Calculated properties

Task: estimate the r2SCAN result for Hf₂Ru₂C₃ [C2/m, #12] (+2.25% uniaxial strain along [001]).
Answer: largest Hf–ligand distance in the first coordination shell 2.304 Å and strain averaged over the two transverse directions -0.591 %

Task: estimate the r2SCAN result for Co₆Hf₃B₃Si₂Ge [Fmm2, #42] (-0.75% biaxial strain in the (001) plane).
Answer: largest Hf–ligand distance in the first coordination shell 3.079 Å and strain perpendicular to the (001) plane 0.650 %

Q: What does r2SCAN give for CoHfSi [Pnma, #62] (+2.4% biaxial strain in the (001) plane)?
A: The largest Hf–ligand distance in the first coordination shell is 3.339 Å and the strain perpendicular to the (001) plane is -2.038 %.

Task: estimate the HSE06 result for HfMnCu₂S₄ [I4̄2m, #121] (+2% biaxial strain in the (010) plane).
Answer: largest Hf–ligand distance in the first coordination shell 2.418 Å and strain perpendicular to the (010) plane -1.850 %

Task: estimate the r2SCAN result for ordered Hf₀.₅Ti₀.₅Cr₂ [Pmma, #51] (-4.5% uniaxial strain along [100]).
Answer: largest Hf–ligand distance in the first coordination shell 3.040 Å and strain averaged over the two transverse directions 1.624 %

Q: What does HSE06+D3 give for Hf2Zr2Se7Te [Pm] (-1.5% uniaxial strain along [100])?
A: The largest Hf–ligand distance in the first coordination shell is 2.878 Å and the strain averaged over the two transverse directions is 0.266 %.

Q: What does HSE06+D3 give for Zr₂HfS₅Te [P1, #1] (-1% biaxial strain in the (001) plane)?
A: The largest Hf–ligand distance in the first coordination shell is 2.532 Å and the strain perpendicular to the (001) plane is 0.383 %.

Task: estimate the HSE06+D3 result for HfSe₃ [Cmcm, #63] (-1% biaxial strain in the (010) plane).
Answer: largest Hf–ligand distance in the first coordination shell 2.831 Å and strain perpendicular to the (010) plane 0.391 %

Q: What does HSE06 give for In2HfBr2I4 [C2/m] (-3% biaxial strain in the (100) plane)?
A: The largest Hf–ligand distance in the first coordination shell is 2.840 Å and the strain perpendicular to the (100) plane is 2.923 %.

Task: estimate the r2SCAN result for HfCuPb [Pnma].
Answer: largest Hf–ligand distance in the first coordination shell 3.383 Å

Q: What does HSE06 give for SnHfCd₂Cu₄S₈ [Amm2, #38] (+1.6% uniaxial strain along [100])?
A: The largest Hf–ligand distance in the first coordination shell is 2.399 Å and the strain averaged over the two transverse directions is -0.553 %.

Q: What does HSE06 give for Na2CaHfTe4 [P2/m] (-1% biaxial strain in the (010) plane)?
A: The largest Hf–ligand distance in the first coordination shell is 2.952 Å and the strain perpendicular to the (010) plane is 0.527 %.

Q: What does PBEsol give for MnHf₄ [Ibam, #72] (-0.5% biaxial strain in the (001) plane)?
A: The largest Hf–ligand distance in the first coordination shell is 3.456 Å and the strain perpendicular to the (001) plane is 0.568 %.

Task: estimate the r2SCAN result for Mo₄ZrHfO₁₆ [C2, #5] (+0.5% biaxial strain in the (001) plane).
Answer: largest Hf–ligand distance in the first coordination shell 2.300 Å and strain perpendicular to the (001) plane -0.366 %

Task: estimate the rev-vdW-DF2 result for HfSn₂F₈ [C2/m, #12] (+0.75% biaxial strain in the (001) plane).
Answer: largest Hf–ligand distance in the first coordination shell 2.015 Å and strain perpendicular to the (001) plane -1.139 %

Q: What does r2SCAN give for Nb₂HfP [Cmcm, #63] (at 20 GPa)?
A: The largest Hf–ligand distance in the first coordination shell is 3.392 Å and the (V − V_0)/V_0 is -8.761 %.